DFT results

RbLiMoO$_{4}$ (rubidium lithium molybdenum oxide) (space group P31c), -0.5% biaxial strain in the (0001) plane
functional: HSE
remark: doubtful
hole effective mass (harmonic mean over directions): 3.747 m0

Be$_{2}$Mg$_{3}$Se$_{2}$Te$_{3}$ (space group R3m), on the lattice of Be2Cd3Se2Te3
functional: GGA-PBEsol
hole effective mass (harmonic mean over directions): 0.449 m0

SbSeI (space group P63mc)
functional: MS1
hole effective mass (harmonic mean over directions): 1.039 m0

Al$_{3}$GaGe$_{4}$Se$_{4}$ (space group R-3m)
functional: rVV10
remark: doubtful: the gap is so narrow that the bands may be inverted
hole effective mass (harmonic mean over directions): 0.120 m0

Ca$_{5}$MgTe$_{5}$S (space group Cm)
functional: r2SCAN+rVV10
hole effective mass (harmonic mean over directions): 0.430 m0

C10H5ClO3 (space group P-1)
functional: optB88-vdW
remark: doubtful
hole effective mass (harmonic mean over directions): 6.747 m0

GeSe$_{2}$ (space group I-42d)
functional: GGA-PBEsol
hole effective mass (harmonic mean over directions): 0.381 m0

Sr$_{2}$Pb$_{4}$O$_{4}$BrCl$_{3}$ (space group P1), -3% biaxial strain in the (001) plane, other dimensions held
functional: r2SCAN+rVV10
hole effective mass (harmonic mean over directions): 1.917 m0
elastic strain energy: 11.60 meV per atom
⟨σ$_{∥}$⟩ (tension positive): -2.575 GPa